With r2SCAN on r2SCAN+rVV10 geometries, we obtain for a free-standing (111) film of 5 cation layers cut from polar orthorhombic (Pca21) ZrO2 (polar axis c, with 1 NH3 taken up on each face per 46 Å² cell) (remark: not checked against measurements; includes the effect of the field from its faces' net charge) a slab energy in excess of the bulk crystal and free NH$_3$ at 0 K, divided by the total area of both surfaces of 0.910 J m⁻², a ΔE vs. bulk m-phase (P21/c) and free NH$_3$ at 0 K of 309.8 meV per cation and a ΔE$_{ads}$ per NH$_3$ vs. the bare slab (exothermic if negative) of -1.253 eV.
With LDA on r2SCAN+rVV10 geometries, we obtain for a free-standing (001) film of 6 cation layers cut from polar orthorhombic (Pca21) HfO2 (polar axis c, with 2 HF taken up on each face per 26 Å² cell, faces named by its polarization as cut) (remark: not checked against measurements; the film left that phase as it relaxed, and what it became depends on the search) a slab energy in excess of the bulk crystal and free HF at 0 K, divided by the total area of both surfaces of -1.280 J m⁻² and a ΔE vs. bulk m-phase (P21/c) and free HF at 0 K of -300.4 meV per cation.
With LDA on r2SCAN+rVV10 geometries, we obtain for a free-standing (001) film of 6 cation layers cut from polar orthorhombic (Pca21) Hf0.5Zr0.5O2 (polar axis c, Hf and Zr in alternate planes, with 1 × (O replaced by 2 F) on each face per 26 Å² cell, faces named by its polarization as cut) (remark: not checked against measurements; the film left that phase as it relaxed, and what it became depends on the search) a slab excess energy over the bulk crystal and isolated HF and H$_2$O at 0 K, divided by the combined area of both faces of 0.089 J m⁻², an E$_{form}$ referenced to monoclinic P21/c bulk and free molecular HF and H$_2$O at 0 K of 68.4 meV per cation and a ΔE$_{vac}$ (P+ surface minus P− surface) of -0.16 eV.